{"compound": "Sn2Ge3Si7", "space_group": "P3m1", "method": "MACE-MPA-0 (machine-learned potential)", "elastic modulus C44 [GPa]": 29.48, "isotropic Poisson ratio (VRH)": 0.297, "hardness (Vickers, empirical estimate) [GPa]": 4.995}
{"compound": "alpha-SnO", "space_group": "P4/nmm", "system": "2D sheet, 2 ML", "method": "PBE+D3", "electron affinity χ [eV]": 3.4, "experiment": "SnO (P4/nmm): electron affinity 3.8 eV (printed film about 4 nm thick, UPS)"}
{"compound": "FeCSe3", "space_group": "R-3c", "system": "Sb substituting for C, 1 in 6", "method": "PBEsol", "energy of substitution [eV]": -1.0}
{"compound": "NbMnP", "space_group": "Pnma", "system": "(010) surface, 7.1 Å film", "method": "LDA", "remark": "doubtful: it includes the strain energy of another functional's geometry", "surface energy [J/m2]": 3.2}
{"compound": "CdAu2Ca", "system": "(110)-oriented slab, t ≈ 7 Å, outermost Ca atoms replaced with In", "method": "LDA", "remark": "doubtful", "average DOS within approximately ±0.2 eV of the Fermi level [states/eV per atom]": 0.304}
{"compound": "GaSb (100) surface", "space_group": "I-4m2", "system": "8.2 Å thick film", "method": "r²SCAN+D3(BJ)", "remark": "doubtful: it includes the strain energy of another functional's geometry", "surface energy [J/m2]": 0.6}
{"compound": "W3VGe2Si6", "space_group": "C2/m", "method": "PBEsol", "calculated band gap [eV]": 0.0}
{"compound": "ordered PdGe0.5Si0.5 (100) surface", "space_group": "Pmn2_1", "system": "3.5 Å thick film", "method": "PBEsol", "surface energy [J/m2]": 1.3}
{"compound": "Pb2CdCl6", "space_group": "P-31m", "method": "LDA (VWN)", "hole effective mass (harmonic mean over directions) [m_0]": 0.715}
{"compound": "Ca2NCl (11-20) surface", "space_group": "R-3m", "system": "10.9 Å thick film", "method": "PBEsol", "surface energy [J/m2]": 1.0}
{"compound": "6H-PbI2", "space_group": "P3m1", "method": "GLLB-SC", "calculated band gap [eV]": 3.7, "experiment": "PbI2 (hexagonal, P-3m1): band gap 2.32 eV (298 K)"}
{"compound": "AlGa2InP4", "space_group": "P-4m2", "system": "P-site O (next to 2 Al and 2 Ga), 1/16 substitution", "method": "PBE", "energy of substitution [eV]": -1.0}